Task: estimate the r²SCAN result for ZnGaN2 (R-3m).
Answer: ρ 5.62 g/cc, formation energy ΔEcp relative to the most competing phases 310 meV per atom and cohesive energy Ec 3.50 eV atom⁻¹

Task: estimate the r²SCAN result for AlSi3C3N (#156).
Answer: shear modulus 177 GPa and Young's modulus E 419 GPa

Task: estimate the r²SCAN result for Cs4SiBr3 (#111).
Answer: ρ 3.51 g/cc, formation energy ΔEcp relative to the most competing phases 72 meV per atom and cohesive energy Ec 2.91 eV atom⁻¹

Q: What does PBEsol+DMFT at 600 K with a fixed double counting, paramagnetic give for K4Ti5(CN2)10 (#12) (double counting: fixed, bands: pbesol, kelvin: 600)?
A: The DMFT gap in the paramagnetic phase is 0.0 eV, the m*/m_band (DMFT) is 2.07, the Sommerfeld coefficient γ per formula unit from DMFT is 66.8 mJ/(mol K²), the largest long-lived local moment along one axis in paramagnetic DMFT is 0.53 μ_B and the maximum root-mean-square z component of the instantaneous local moment in DMFT is 1.44 μ_B.

Q: What does r²SCAN+U+rVV10 give for Cs3MnBr5 (#140)?
A: The ρ is 4.10 g/cc and the formation energy ΔEcp relative to the most competing phases is 13 meV per atom.
Measurements on Cs3MnBr5 (I4/mcm) find a density of 3.95 g/cm³ (Cs3CoCl5 type, X-ray density, X-ray powder diffraction).

Q: What does r²SCAN give for GdRuO4 (#7)?
A: The K0 is 159 GPa.

Task: estimate the r²SCAN result for CaCo3Cu5 (#191).
Answer: formation energy from the elements 0.1 eV atom⁻¹

Task: estimate the r²SCAN result for ScMgNi5 (R3m).
Answer: mean atomic volume 13 A^3/atom

Task: estimate the HSEsol result for Cs2AgSbCl6 double perovskite.
Answer: calculated Eg (direct) 3.18 eV, calculated SOC-corrected band gap 2.01 eV, ρ 3.96 g/cc and formation energy ΔEcp relative to the most competing phases -5 meV per atom

Q: What does r²SCAN with spin-orbit coupling give for chalcopyrite ZnGeAs2 (#122)?
A: The r2SCAN valence-band split-off energy is 0.304 eV, the r2SCAN spin splitting at the valence band maximum is 0.000 meV, the linear spin-splitting coefficient at the valence band maximum (r2SCAN) is 0.17 eV Å, the Rashba character of the spin texture around the valence band maximum in r²SCAN is 0.00 % and the uniaxial share of the spin texture around the valence band maximum, calculated with r2SCAN is 50 %.

Q: What does r²SCAN give for MnP-type NiSi(001) (#62) (ISPIN = 1)?
A: The electron work function is 4.5 eV.
In experiments on NiSi (Pnma), the work function is 4.84 eV (approximate value).

Task: estimate the r²SCAN+rVV10 result for 1T-CoTe2(0001) (ISPIN = 1).
Answer: surface energy 0.3 J/m2

Q: What does r²SCAN give for Y7B3 (#143)?
A: The formation energy from the elements is -0.2 eV atom⁻¹.

Q: What does r²SCAN give for Fr2NaBiBr6(110) (#225)?
A: The ionisation energy is 6.5 eV.

Q: What does r²SCAN+U give for Mg3GeO5 (R-3m) (no spin)?
A: The ρ is 4.18 g/cc.

Task: estimate the r²SCAN result for Ba2LaSc2AlO8 (#26).
Answer: ρ 5.47 g/cc, formation energy ΔEcp relative to the most competing phases 24 meV per atom and cohesive energy Ec 6.53 eV atom⁻¹

Q: What does r²SCAN+rVV10 give for Ra2Ba4Au3Sb3(01-14) (#164)?
A: The surface energy is 0.6 J/m2.

Q: What does r²SCAN+rVV10 give for GeTeSe (P-1)?
A: The magnetic moment is 0.0 μB/atom.

Q: What does r²SCAN+rVV10 give for KMoO2(PO4) (#70)?
A: The calculated bandgap is 3.2 eV.

Task: estimate the r²SCAN+rVV10 result for CuSnOF7 (P1).
Answer: ρ 4.47 g/cc, formation energy ΔEcp relative to the most competing phases 24 meV per atom, cohesive energy Ec 3.66 eV atom⁻¹ and D(EF) 0.29 per eV per atom

Task: estimate the r²SCAN+U result for Sc2Ti3IrO12 (#13).
Answer: magnetic moment 0.0 μB/atom

Task: estimate the HSE result for Cs3CoFe3O8 (#9).
Answer: highest magnetic moment on any atom 3.70 μ_B, magnetization 0.00 T and ferromagnetic stabilization energy relative to the lowest competing magnetic order -484 meV per magnetic atom

Q: What does r²SCAN give for Cr5B3(213) (#140) (ISPIN = 1)?
A: The surface energy is 3.5 J/m2.

Task: estimate the r²SCAN result for cubic BaCl2 (Fm-3m).
Answer: formation energy from the elements -3.0 eV atom⁻¹
In the lab, BaCl2 (Pnma) shows a formation enthalpy of -2.971 eV/atom (298.15 K).